Relaxed structures from a DFT study of Nb on Si's site at the perfect screw dislocation in SiC (F-43m)

They can include metastable forms and reference structures, such as a clean host or a free molecule. Learned potentials proposed many of the starting structures, and made any amorphous part.

The defect in the dipole's cell (C288NbSi287, charge +1), relaxed in r2SCAN:
576
Lattice="16.3671 -15.1168 1.5399 15.8743 15.1168 -1.5401 0 0 12.3218" pbc="T T T"
Si 23.146 7.881 -0.736
C 10.641 7.188 -0.565
C 21.357 7.277 -0.581
Si 10.643 5.304 -0.515
Si 12.422 7.828 -0.461
Si 19.549 10.427 -0.457
C 14.235 4.707 -0.377
C 19.576 4.758 -0.426
Si 16.007 5.357 -0.37
C 16 7.243 -0.406
Si 17.777 7.892 -0.433
C 12.42 9.714 -0.436
C 17.77 9.779 -0.396
Si 14.194 10.363 -0.366
Si 14.26 2.821 -0.268
C 14.175 12.249 -0.259
Si 15.939 12.908 -0.226
C 10.922 -0.392 0.05
Si 31.348 0.304 0.009
Si 23.061 0.383 -0.001
C 15.884 14.794 -0.036
Si 4.425 0.37 0.066
C 19.762 -2.82 0.316
Si 10.877 -2.279 0.297
C 4.376 2.249 0.295
Si 27.721 2.807 0.296
Si 21.532 -2.176 0.376
C 25.912 2.146 0.428
C 9.127 -2.989 0.524
Si 6.149 2.869 0.503
Si 9.094 -4.814 0.603
C 6.144 4.755 0.583
C 23.4 -5.345 0.669
Si 24.038 5.382 0.739
C 7.282 -5.358 0.844
Si 7.938 5.339 0.817
C 7.943 7.229 0.773
C 24.054 7.254 0.758
Si 25.185 -4.746 0.909
C 22.246 4.788 0.946
Si 9.737 7.827 0.929
C 25.164 -2.814 0.984
Si 20.458 7.911 0.997
C 20.459 9.8 1.039
Si 5.423 -2.134 1.145
C 8.271 -0.461 1.121
C 9.806 2.144 1.076
Si 22.193 2.928 1.058
C 11.552 4.683 1.07
Si 13.331 5.325 1.137
Si 18.679 5.385 1.123
C 13.322 7.212 1.097
C 18.678 7.27 1.091
Si 15.1 7.859 1.134
Si 11.517 10.343 1.086
C 3.65 -2.798 1.201
Si 26.954 -2.253 1.198
C 20.455 2.246 1.244
Si 11.576 2.795 1.181
C 16.907 4.735 1.181
C 15.091 9.746 1.167
Si 16.866 10.397 1.17
C 15.161 2.192 1.312
Si 16.923 2.848 1.291
C 16.839 12.283 1.279
C 26.844 -0.357 1.426
C 18.74 -0.299 1.543
Si 1.757 0.339 1.544
Si 9.948 0.267 1.463
Si 15.222 0.306 1.515
Si 28.661 0.283 1.526
Si 20.468 0.351 1.467
C 13.471 -0.351 1.56
C 5.32 -0.255 1.574
C 15.416 -12.924 1.74
Si 13.517 -2.236 1.749
Si 17.184 -12.267 1.766
C 17.079 -2.836 1.771
Si 18.842 -2.182 1.789
C 28.601 2.166 1.79
Si 3.479 2.876 1.838
C 17.158 -10.38 1.876
Si 13.59 -9.786 1.914
Si 18.934 -9.734 1.939
Si 15.351 -7.255 1.919
C 15.336 -5.37 1.883
Si 17.11 -4.722 1.883
C 11.754 -2.887 1.853
C 11.801 -10.43 1.981
C 13.57 -7.902 1.953
C 18.926 -7.847 1.967
C 20.705 -5.319 2.019
Si 11.765 -4.769 1.958
Si 8.181 -2.246 2.011
Si 9.983 -7.277 2.126
Si 20.709 -7.21 2.065
C 9.985 -5.403 2.123
Si 22.496 -4.7 2.149
C 22.502 -2.795 2.055
Si 7 0.446 2.105
C 7.055 2.31 2.095
Si 24.94 2.841 2.129
C 24.972 4.715 2.181
Si 23.147 7.896 2.349
Si 6.375 -4.69 2.45
C 8.859 4.698 2.43
C 26.105 -5.407 2.466
C 6.385 -2.791 2.541
Si 23.104 0.443 2.506
C 23.157 2.311 2.52
Si 8.86 2.805 2.495
Si 21.349 5.404 2.526
C 10.637 7.206 2.515
C 21.358 7.284 2.507
Si 24.298 -2.254 2.577
Si 10.645 5.315 2.564
Si 12.42 7.835 2.616
Si 17.775 7.89 2.648
C 12.413 9.724 2.64
Si 19.548 10.422 2.624
C 27.874 -2.882 2.724
C 14.231 4.702 2.704
C 19.576 4.762 2.659
Si 16.005 5.354 2.711
C 15.999 7.241 2.675
C 17.769 9.776 2.684
Si 14.19 10.368 2.712
Si 2.731 -2.175 2.805
Si 29.642 -2.236 2.832
C 12.48 2.16 2.785
Si 14.253 2.814 2.815
Si 19.574 2.877 2.776
C 14.166 12.256 2.818
C 17.818 2.224 2.856
Si 15.934 12.911 2.854
C 21.431 -0.258 3.027
C 29.595 -0.348 3.016
Si 12.533 0.279 3.049
C 15.872 14.797 3.046
C 10.731 -0.375 3.135
C 2.634 -0.293 3.052
C 16.122 -0.323 3.084
Si 17.865 0.337 3.051
Si 26.062 0.271 3.11
Si 31.352 0.307 3.069
Si 4.369 0.36 3.138
C 18.08 -12.892 3.284
Si 14.512 -12.298 3.311
C 14.418 -2.866 3.305
Si 16.179 -2.209 3.276
C 14.482 -10.411 3.428
Si 16.261 -9.76 3.425
C 18.015 -5.339 3.45
Si 14.439 -4.75 3.415
C 19.768 -2.801 3.394
Si 10.834 -2.25 3.378
C 4.375 2.251 3.375
Si 27.7 2.801 3.399
C 19.83 -10.358 3.487
C 16.247 -7.874 3.459
Si 12.673 -7.281 3.512
Si 18.027 -7.227 3.49
C 12.665 -5.4 3.484
Si 19.795 -4.695 3.513
Si 21.538 -2.142 3.453
C 24.39 -0.461 3.466
C 25.923 2.15 3.499
Si 10.895 -9.798 3.572
Si 21.609 -9.727 3.628
C 10.889 -7.922 3.616
C 21.608 -7.845 3.638
C 9.045 -2.818 3.601
Si 6.139 2.924 3.593
C 23.404 -5.364 3.75
Si 9.064 -4.737 3.682
C 6.14 4.784 3.67
Si 23.4 -7.249 3.798
Si 24.05 5.356 3.795
C 24.059 7.238 3.827
C 7.276 -5.336 3.931
Si 7.942 5.345 3.899
C 7.944 7.232 3.856
Si 25.215 -4.821 3.987
C 22.259 4.761 4.026
Si 9.737 7.827 4.027
C 25.247 -2.991 4.061
Si 22.254 2.877 4.116
C 11.546 4.674 4.15
Si 20.454 7.911 4.08
C 20.451 9.794 4.123
Si 5.424 -2.156 4.224
C 9.786 2.117 4.178
Si 13.327 5.322 4.217
Si 18.677 5.385 4.205
C 13.32 7.211 4.174
C 18.675 7.27 4.174
Si 15.098 7.86 4.213
C 15.09 9.748 4.244
Si 11.518 10.334 4.177
Si 16.866 10.399 4.248
C 3.65 -2.809 4.28
Si 26.998 -2.284 4.28
C 20.49 2.25 4.312
Si 11.565 2.781 4.268
C 16.906 4.736 4.263
C 15.161 2.193 4.391
Si 16.923 2.85 4.373
C 16.841 12.287 4.357
C 27.047 -0.391 4.514
Si 20.536 0.367 4.536
C 13.47 -0.355 4.608
C 5.261 -0.29 4.631
C 18.778 -0.287 4.619
Si 1.756 0.339 4.633
Si 15.218 0.305 4.578
Si 28.745 0.277 4.609
Si 6.981 0.419 4.621
Si 9.901 0.242 4.721
C 15.414 -12.923 4.813
Si 17.183 -12.267 4.843
Si 13.513 -2.239 4.818
C 11.749 -2.895 4.91
C 17.085 -2.831 4.854
Si 18.851 -2.172 4.87
C 28.626 2.162 4.867
Si 3.48 2.876 4.92
C 17.157 -10.381 4.955
Si 13.583 -9.787 4.996
Si 18.934 -9.735 5.019
C 13.569 -7.902 5.036
C 18.925 -7.85 5.047
Si 15.349 -7.255 5
C 15.337 -5.369 4.966
Si 11.762 -4.775 5.027
Si 17.113 -4.719 4.965
C 11.8 -10.431 5.063
Si 20.707 -7.216 5.143
C 20.7 -5.329 5.096
C 22.487 -2.822 5.112
C 24.387 -0.471 5.143
Si 9.982 -7.284 5.187
C 9.981 -5.407 5.172
Si 22.487 -4.713 5.22
C 7.044 2.241 5.154
Si 24.958 2.804 5.169
Si 8.174 -2.299 5.269
C 24.971 4.695 5.253
Si 23.15 7.876 5.424
Si 6.364 -4.703 5.54
Si 24.295 -2.305 5.48
C 8.85 4.69 5.509
C 26.104 -5.409 5.578
C 6.366 -2.818 5.645
C 8.264 -0.47 5.608
C 23.168 2.247 5.618
Si 8.84 2.797 5.574
Si 10.642 5.304 5.645
Si 21.355 5.4 5.592
C 10.641 7.188 5.595
C 21.358 7.277 5.582
C 19.581 4.76 5.737
Si 12.422 7.827 5.698
Si 17.776 7.893 5.728
C 12.42 9.713 5.723
Si 19.548 10.428 5.705
C 27.876 -2.901 5.824
Si 19.594 2.877 5.846
C 14.234 4.708 5.784
Si 16.007 5.358 5.791
C 15.999 7.245 5.755
C 17.769 9.781 5.766
Si 14.193 10.363 5.794
Si 2.735 -2.169 5.885
Si 29.641 -2.244 5.923
C 12.497 2.164 5.866
C 17.83 2.225 5.934
Si 14.259 2.821 5.894
C 14.175 12.249 5.9
Si 15.939 12.909 5.934
Si 26.032 0.229 6.004
C 29.602 -0.356 6.125
C 2.663 -0.286 6.136
C 21.381 -0.291 6.127
Si 12.616 0.279 6.126
Si 17.867 0.338 6.12
Si 23.099 0.418 6.132
C 15.884 14.795 6.124
C 10.922 -0.392 6.211
C 16.112 -0.32 6.16
Si 31.353 0.305 6.165
Si 4.425 0.37 6.226
C 18.081 -12.891 6.363
Si 14.519 -12.295 6.39
C 14.409 -2.861 6.385
Si 16.175 -2.206 6.354
C 14.485 -10.41 6.507
Si 16.262 -9.76 6.504
C 16.248 -7.874 6.539
C 18.016 -5.341 6.53
Si 14.435 -4.748 6.495
C 19.77 -2.811 6.475
Si 10.876 -2.279 6.458
Si 21.542 -2.162 6.532
C 25.924 2.109 6.537
C 4.376 2.249 6.455
Si 27.708 2.781 6.462
C 19.83 -10.356 6.568
Si 10.89 -9.801 6.649
Si 12.668 -7.279 6.593
Si 18.027 -7.228 6.57
C 12.658 -5.394 6.564
Si 19.795 -4.699 6.593
Si 21.609 -9.719 6.718
C 10.881 -7.913 6.697
C 21.609 -7.837 6.722
C 9.127 -2.99 6.686
Si 6.149 2.869 6.663
C 6.144 4.755 6.743
C 23.4 -5.347 6.83
Si 9.094 -4.816 6.765
Si 23.402 -7.241 6.88
Si 24.063 5.348 6.866
C 7.943 7.228 6.934
C 24.066 7.231 6.909
C 7.283 -5.36 7.008
Si 7.938 5.338 6.978
Si 25.186 -4.75 7.07
C 25.169 -2.825 7.145
C 22.263 4.785 7.101
Si 9.737 7.825 7.09
C 9.805 2.144 7.237
Si 22.266 2.928 7.185
C 11.551 4.684 7.231
Si 20.459 7.911 7.157
C 20.459 9.799 7.2
Si 11.519 10.334 7.249
Si 5.422 -2.134 7.306
C 8.271 -0.461 7.282
Si 11.574 2.795 7.342
C 16.907 4.737 7.341
Si 13.329 5.326 7.298
Si 18.68 5.386 7.282
C 13.321 7.213 7.258
C 18.678 7.271 7.252
Si 15.098 7.86 7.295
C 15.089 9.747 7.328
Si 16.864 10.397 7.331
C 3.649 -2.798 7.363
Si 26.965 -2.273 7.353
C 20.504 2.25 7.395
Si 16.925 2.85 7.45
C 16.837 12.284 7.441
C 15.162 2.193 7.472
C 26.876 -0.405 7.573
Si 9.947 0.267 7.624
Si 20.487 0.356 7.622
C 13.472 -0.351 7.72
C 5.319 -0.255 7.736
C 18.753 -0.293 7.703
Si 1.757 0.339 7.704
Si 15.223 0.307 7.676
Si 28.678 0.271 7.68
C 15.426 -12.923 7.891
Si 17.189 -12.266 7.922
C 17.083 -2.834 7.931
Si 13.518 -2.236 7.91
Si 18.848 -2.178 7.949
C 28.644 2.158 7.931
C 17.159 -10.379 8.035
C 15.336 -5.371 8.044
Si 17.111 -4.721 8.044
C 11.754 -2.889 8.014
Si 3.48 2.876 7.998
C 11.797 -10.444 8.138
Si 13.582 -9.793 8.072
Si 18.935 -9.733 8.099
C 13.568 -7.906 8.114
C 18.927 -7.846 8.127
Si 15.349 -7.257 8.079
Si 11.765 -4.772 8.119
Si 20.71 -7.209 8.225
C 20.706 -5.318 8.179
C 22.507 -2.794 8.214
Si 8.18 -2.247 8.171
Si 25.018 2.781 8.2
Si 9.986 -7.284 8.284
C 9.985 -5.408 8.284
Si 22.497 -4.7 8.308
Si 6.999 0.446 8.267
C 7.054 2.309 8.257
C 24.99 4.679 8.333
Si 23.152 7.886 8.497
C 26.105 -5.411 8.628
Si 6.375 -4.691 8.609
Si 23.12 0.433 8.646
C 8.858 4.697 8.591
C 6.385 -2.792 8.702
Si 24.303 -2.262 8.733
C 23.207 2.301 8.701
Si 8.86 2.805 8.656
Si 10.644 5.314 8.726
Si 21.355 5.4 8.674
C 10.636 7.205 8.677
C 21.362 7.279 8.664
C 19.581 4.761 8.816
C 15.998 7.241 8.835
Si 12.42 7.834 8.78
Si 17.775 7.89 8.808
C 12.412 9.721 8.806
C 17.768 9.776 8.845
Si 19.547 10.422 8.784
C 27.879 -2.899 8.886
C 12.48 2.16 8.945
Si 19.584 2.877 8.919
C 14.23 4.702 8.864
Si 16.005 5.354 8.871
Si 14.189 10.366 8.876
Si 2.729 -2.175 8.967
Si 29.644 -2.243 8.994
C 17.825 2.225 9.01
Si 14.252 2.814 8.975
C 14.165 12.254 8.983
Si 15.933 12.91 9.017
C 29.601 -0.354 9.179
C 2.632 -0.292 9.214
C 16.125 -0.322 9.243
C 21.442 -0.257 9.189
Si 26.107 0.203 9.216
Si 12.533 0.279 9.209
Si 17.868 0.337 9.208
Si 31.355 0.305 9.231
C 15.87 14.797 9.211
C 10.73 -0.376 9.296
Si 4.367 0.361 9.3
C 18.081 -12.891 9.444
Si 16.18 -2.208 9.436
Si 14.531 -12.3 9.461
C 14.419 -2.866 9.466
Si 10.834 -2.251 9.538
C 26.05 2.05 9.521
C 4.374 2.251 9.537
Si 27.761 2.783 9.524
C 14.485 -10.412 9.587
C 19.83 -10.357 9.647
Si 16.262 -9.76 9.584
C 16.248 -7.873 9.62
C 12.666 -5.401 9.644
C 18.016 -5.338 9.61
Si 14.44 -4.751 9.576
C 19.771 -2.8 9.555
Si 21.542 -2.142 9.612
C 24.406 -0.465 9.61
Si 10.904 -9.807 9.726
Si 12.674 -7.283 9.672
Si 18.028 -7.226 9.65
Si 19.797 -4.694 9.674
Si 21.61 -9.727 9.788
C 10.892 -7.928 9.777
C 21.608 -7.845 9.798
Si 9.065 -4.739 9.84
C 9.045 -2.819 9.761
Si 6.138 2.924 9.754
C 6.139 4.784 9.831
C 23.404 -5.364 9.911
Si 24.051 5.361 9.935
Si 23.399 -7.25 9.959
C 7.943 7.232 10.017
C 24.064 7.239 9.981
C 7.279 -5.343 10.087
Si 25.214 -4.825 10.149
Si 7.942 5.345 10.06
C 25.247 -2.993 10.224
C 22.262 4.757 10.187
Si 9.737 7.826 10.189
Si 20.455 7.909 10.237
C 9.786 2.117 10.339
Si 22.22 2.875 10.262
C 11.546 4.674 10.311
C 13.32 7.21 10.337
C 18.676 7.268 10.332
C 20.452 9.792 10.282
Si 11.517 10.333 10.344
C 3.65 -2.809 10.441
Si 27.004 -2.304 10.442
Si 5.423 -2.156 10.384
Si 11.565 2.78 10.429
C 16.906 4.735 10.421
Si 13.327 5.321 10.378
Si 18.677 5.383 10.362
Si 15.099 7.859 10.374
C 15.091 9.746 10.406
Si 16.866 10.398 10.41
C 15.161 2.192 10.549
C 20.472 2.243 10.468
Si 16.923 2.849 10.528
C 16.841 12.286 10.519
C 27.054 -0.417 10.672
Si 15.218 0.305 10.737
Si 20.533 0.357 10.695
C 13.47 -0.354 10.768
C 5.26 -0.29 10.792
C 18.775 -0.289 10.779
Si 1.754 0.339 10.796
Si 28.749 0.266 10.772
Si 6.98 0.419 10.782
Si 9.901 0.242 10.882
C 15.42 -12.924 10.974
Si 17.186 -12.268 11.004
C 17.084 -2.832 11.014
Si 13.514 -2.239 10.978
Si 18.85 -2.175 11.031
C 28.633 2.157 11.031
C 17.159 -10.381 11.115
C 15.337 -5.369 11.126
Si 17.113 -4.72 11.126
C 11.75 -2.894 11.071
Si 3.478 2.876 11.082
C 11.806 -10.441 11.223
Si 13.589 -9.788 11.155
Si 18.935 -9.735 11.179
C 13.572 -7.902 11.197
C 18.925 -7.85 11.207
Si 15.352 -7.255 11.161
Si 11.764 -4.774 11.187
Nb 24.892 2.765 11.187
Si 9.988 -7.281 11.343
Si 20.708 -7.216 11.304
C 9.982 -5.406 11.332
C 20.7 -5.329 11.257
C 22.486 -2.821 11.275
C 24.373 -0.453 11.289
C 7.044 2.241 11.315
Si 22.488 -4.714 11.381
Si 8.174 -2.299 11.428
C 24.978 4.793 11.458
Si 24.292 -2.305 11.639
C 26.103 -5.409 11.74
Si 6.365 -4.705 11.697
Si 8.84 2.797 11.735
C 8.85 4.69 11.67
C 6.366 -2.82 11.803
C 8.264 -0.47 11.768
C 23.016 2.205 11.848
Si 21.348 5.402 11.756
C 27.873 -2.9 11.995
Si 2.735 -2.17 12.046
C 12.498 2.163 12.027
Si 19.575 2.874 12.009
Si 29.639 -2.245 12.09
Si 26.028 0.198 12.134
C 17.818 2.222 12.091
C 29.595 -0.356 12.295
C 2.663 -0.286 12.298
C 16.109 -0.321 12.32
C 21.356 -0.315 12.295
Si 12.616 0.279 12.286
Si 17.862 0.335 12.28
C 18.078 -12.891 12.528
C 14.409 -2.86 12.545
Si 16.174 -2.207 12.515
Si 14.527 -12.297 12.553
C 14.487 -10.411 12.669
C 19.83 -10.356 12.729
Si 16.264 -9.76 12.665
C 16.248 -7.875 12.7
Si 18.027 -7.229 12.731
C 12.66 -5.389 12.725
C 18.014 -5.344 12.691
Si 14.437 -4.745 12.656
Si 10.92 -9.776 12.812
Si 12.676 -7.27 12.753
Si 19.792 -4.705 12.754
Si 21.609 -9.719 12.879
C 10.891 -7.897 12.856
C 21.609 -7.837 12.883
Si 23.402 -7.24 13.041
